{"compound": "gas-phase reaction Zr(iPr)4 → ZrH(iPr)3 + propene", "method": "CCSD(T)//ωB97M-V", "remark": "not checked against measurements; the saddle lies below the separated products", "single-step enthalpy barrier at 298 K [kJ mol⁻¹]": 99.1}
{"compound": "iridium in place of an tantalum atom in amorphous Ta4N", "system": "mean over sites", "method": "PBEsol on r2SCAN geometries", "remark": "not checked against measurements; a learned potential made the glass; sites were chosen for an easy hop of the host's atom", "solute–vacancy binding energy for an adjacent Ta vacancy (positive = attraction) [eV]": -0.07, "vacancy exchange barrier with a neighboring Ta vacancy [eV]": 1.83, "activation energy offset from tantalum self-diffusion by vacancy hopping (migration energy difference minus vacancy binding energy) [eV]": 1.04}
{"compound": "Mo", "space_group": "Im-3m", "system": "in biaxial tension in (110), equal strains in the plane, free along its normal", "method": "DFT-r2SCAN", "ΔV/V_0 at 0.8% biaxial strain [%]": 0.9, "ΔV/V_0 at 2% biaxial strain [%]": 2.2, "ΔV/V_0 at 4% biaxial strain [%]": 4.3, "ΔV/V_0 at 6% biaxial strain [%]": 6.3, "ΔV/V_0 at 8% biaxial strain [%]": 8.0, "ΔV/V_0 at 9.4% biaxial strain [%]": 8.9}
{"compound": "diffusion of the B interstitial or interstitialcy along the Σ9 (221)[1-10] symmetric tilt grain boundary in diamond-cubic Si", "system": "charge 0", "method": "DFT-r2SCAN", "remark": "not checked against measurements", "ΔE_seg (reference: same defect in bulk Si, < 0 favors segregation) [eV]": -1.03}
{"compound": "free-standing rhombohedral (R3) HfO2(111) slab with 2 cation layers", "system": "indexed on a 5.1 × 5.1 × 5.1 Å cell, bare, faces named by its polarization as cut", "method": "r2SCAN+rVV10", "remark": "not checked against measurements; the film left that phase as it relaxed, and what it became depends on the search", "average Bader charge on the cations of cation plane 1, counting from the surface with positive polarization charge [e]": 2.68, "average Bader charge on the cations of cation plane 2, counting from the surface with positive polarization charge [e]": 2.68}
{"compound": "adsorbed CH2NH2 on Si-terminated NiSi2(111)", "method": "optB88-vdW//rev-vdW-DF2", "remark": "the same calculation in rev-vdW-DF2 missed its lab check", "formation energy referenced to gas-phase CH4, NH3 and H2 [eV]": 0.52}
{"compound": "*CH3OH → *CH2OH + *H on the Al/Sc-terminated Al3Sc(111) facet", "method": "harmonic transition-state theory on RPBE//rev-vdW-DF2", "log₁₀ of the forward rate constant k_f (s⁻¹) at 200 °C": -3.6, "log₁₀ of the forward rate constant k_f (s⁻¹) at 300 °C": -0.9, "log₁₀ of the forward rate constant k_f (s⁻¹) at 400 °C": 1.0, "log10 of the reverse reaction rate per site in s⁻¹ at unit coverages and 300 °C": 2.4, "log10 of the probability of reaction per surface impingement from the gas at 300 °C": -13.4}
{"compound": "cyclo[CH2CHCHCHCHCHCHCH]* + O* → cyclo[CHCHCHCHCHCHCHCH]* + OH* on Cu(111)", "method": "rev-vdW-DF2", "remark": "not checked against measurements", "energy of reaction with all species adsorbed separately [eV]": -0.69}
{"compound": "*Ti(NH2)F2 → *Ti(NH2)F + *F on the N/Ti-terminated TiN(100) facet", "method": "RPBE//rev-vdW-DF2", "activation energy from the adsorbed reactant [eV]": 1.40}
{"compound": "gaseous SiH3(NEtMe)", "system": "name: (ethylmethylamino)silane", "method": "ωB97M-V//ωB97X-D3(BJ)", "energy of the relaxed cation relative to the cation at the neutral geometry [eV]": -0.42}
{"compound": "wurtzite AlN co-doped with Mg (12.5% of cation sites) and Si (12.5% of cation sites)", "system": "stress-free, one quasi-random Al36Mg6Si6N48 cell", "method": "r2SCAN+rVV10", "remark": "this method missed its lab check", "ε_∞,⊥": 4.23, "ε∞ (E ∥ c)": 4.43}
{"compound": "amorphous Ga-Zn oxide (Ga:Zn = 1:2)", "system": "O atom (bonded to 3 Zn; to 4 Zn without the defect; 3.41 Å from the defect) at an O vacancy holding one H (charge +1; as H on metal; the missing O was bonded to 1 Ga and 3 Zn; nearest metals Ga at 1.8 Å, Zn at 1.9 Å, Zn at 2.4 Å, Zn at 3.0 Å and Zn at 3.2 Å)", "method": "DFT-r2SCAN", "remark": "not checked against measurements; a learned potential made the glass; without the cell's charged background, about 0.2 eV higher per unit of positive charge; with the core hole its sign may differ", "O 1s BE shift (initial state only) vs. mean O BE of the defect-free film [eV]": -0.52, "initial-state O 1s core-level binding energy shift relative to the same atom in the defect-free structure [eV]": -0.17}
{"compound": "polar orthorhombic (Pca21) HfO2 with Sc on 6.25% of the cation sites, compensating vacancies on 1.56% of the O sites and uncompensated vacancies on 1.56% of the O sites", "system": "stress-free, one quasi-random Hf30Sc2O62 cell, single domain, axis 1 the long one and 3 along the polarization as counted from fluorite", "method": "r2SCAN+rVV10", "clamped-ion piezoelectric constant e33 [C/m2]": 0.58, "e33 (internal-strain contribution) [C/m2]": -1.93, "C33 at fixed internal atomic coordinates [GPa]": 442}
{"compound": "(0001) surface of β-Si3N4 with OH and NH coverages of 6.0 and 6.0 nm⁻²", "system": "N atom (in C8H25HfN4; bonded to 2 C and Hf; one of 3 alike) of reacted Hf(NMe2)4 (turned into C8H25HfN4 (with H from the slab, on O)), coverage 0.67 per nm²", "method": "r2SCAN on r2SCAN+rVV10 geometries", "remark": "the surface is metastable, as it has a lower form; other products may be lower", "Bader atomic charge q(N) in the electronic ground state [e]": -1.29, "Bader charge of N with the core hole (hole charge included) [e]": -1.19, "increase in the adsorbate's Bader electron population with the core hole (an overestimate of the charge transfer)": 0.09, "initial-state ΔBE(N 1s) range across like atoms (max − min) [eV]": 0.38}
{"compound": "CuAu-I AlAs2Ga", "system": "substitutional Hf impurity at the Ga site (HfGa), an ordered alloy", "method": "DFT-HSE06", "remark": "this method missed its lab check on levels", "ZPL energy for hole capture by the 0 charge state [eV]": 1.46, "structural relaxation energy after a defect of charge 0 captures a hole [eV]": 0.10, "peak photon energy emitted if hole capture by the 0 charge state is radiative [eV]": 1.36, "full width at half maximum of the emission band at room temperature for hole capture at charge 0 [eV]": 0.17}
{"compound": "clean Pt(111) surface", "system": "etch step CH3F(g) → CH3 (on 1 Pt) + F (on 1 Pt) (CH3F breaking its C-F bond), 1.07 nm² cell", "method": "r2SCAN+rVV10", "remark": "its electronic state is in doubt", "zero-point correction to the activation barrier from the adsorbed state [eV]": -0.10, "ZPE correction to the transition-state energy (vs. separated reactants) [eV]": -0.09, "zero-point energy change upon adsorption prior to reaction [eV]": 0.01, "zero-point correction to ΔE_r, infinitely separated reactants to product [eV]": -0.05}
{"compound": "Pd segregant at the coincidence interface between Cu(111) and β-Si3N4(0001)", "system": "one solute atom per 0.50 nm², matched at 9:1 surface cells, rotated by 0°, Si3N4 strained by -0.3% and -0.3%", "method": "RPBE", "remark": "the same calculation in r2SCAN missed its lab check; an idealized interface, with no sites tried inside the Si3N4; the conductor would break within itself first; the fracture surfaces are metastable", "Rice-Wang change in work of separation per solute atom, solute on the Cu fracture surface (negative if embrittling) [eV]": 0.06}
{"compound": "amorphous 3:1:2 indium-gallium-zinc oxide", "system": "O atom (neighbours Ga at 1.85 Å (which has 3 O), Zn at 1.99 Å (4 O), In at 2.22 Å (6 O); 2.9 Å from the defect) at an O vacancy holding one H (charge 0; as H on metal; the missing O was bonded to 3 In and 1 Ga; nearest metals Zn at 1.7 Å, Ga at 1.8 Å, In at 2.5 Å, Zn at 2.9 Å and Zn at 3.5 Å)", "method": "HSE06 on r2SCAN geometries", "remark": "not checked against measurements; a learned potential made the glass; this form is never the stable one in HSE06", "one-third of the trace of the ¹⁷O hyperfine tensor [MHz]": -52.4, "smallest-magnitude principal value of the ¹⁷O hyperfine tensor [MHz]": -41.3, "intermediate-magnitude ¹⁷O A-tensor principal component [MHz]": -41.9, "largest-magnitude principal value of the ¹⁷O hyperfine tensor [MHz]": -74.1}
{"compound": "Sc-doped wurtzite AlN with Sc on 12.5% of cation sites", "system": "stress-free, one quasi-random Al42Sc6N48 cell", "method": "HSE06 on r2SCAN+rVV10 geometries", "remark": "this method missed its lab check", "calculated energy gap (counting any defect levels) [eV]": 5.41}
{"compound": "the gas-phase dissociative ionization e⁻ + HCOCl → CHCl⁺ + O + 2 e⁻", "method": "CCSD(T)//ωB97X-D3(BJ)", "remark": "not checked against measurements", "thermochemical onset at 0 K [eV]": 16.83}
{"compound": "Si2N2O", "space_group": "Cmc21", "system": "interstitial H, charge -1", "method": "DFT-r2SCAN", "Bader charge of one Si atom 4.4 Å from the defect center [e]": 3.11, "Bader charge of one Si atom 4.8 Å from the defect center [e]": 3.12}
{"compound": "gaseous SF2Br", "system": "name: bromodifluorosulfur", "method": "binary-encounter-Bethe (BEB) theory on Hartree-Fock orbitals with an ωB97M-V threshold", "remark": "not checked against measurements", "total electron ionization cross section at 12 eV [Å²]": 0.100, "total electron ionization cross section at 15 eV [Å²]": 0.694, "total electron ionization cross section at 20 eV [Å²]": 2.11, "total electron ionization cross section at 30 eV [Å²]": 4.65, "total electron ionization cross section at 50 eV [Å²]": 7.11, "total electron ionization cross section at 70 eV [Å²]": 7.90}
{"compound": "B2Pd5", "space_group": "C2/c", "method": "optB88-vdW//rev-vdW-DF2", "remark": "not checked against measurements; counts from a falsely ferromagnetic state of an element", "E_f [eV atom⁻¹]": -0.22, "observed": "formation enthalpy -179.3 kJ/mol, or -0.2655 eV/atom (Mn5C2 type)"}
{"compound": "amorphous 1:1:2 indium-gallium-zinc oxide", "system": "Zn atom (bonded to 4 O and 1 H; to 4 O without the defect; 2.20 Å from the defect) at interstitial H (charge -1; as H on metal; nearest metals In at 1.8 Å, In at 1.9 Å, Zn at 2.2 Å, Zn at 2.9 Å and Zn at 3.2 Å)", "method": "DFT-r2SCAN", "remark": "not checked against measurements; a learned potential made the glass; usually not the lowest form at this charge; includes a lasting rearrangement of the glass; without the cell's charged background, about 0.2 eV higher per unit of positive charge; with the core hole its sign may differ", "Zn 1s BE shift (initial state only) vs. mean Zn BE of the defect-free film [eV]": 0.30, "initial-state Zn 1s core-level binding energy shift relative to the same atom in the defect-free structure [eV]": 0.18}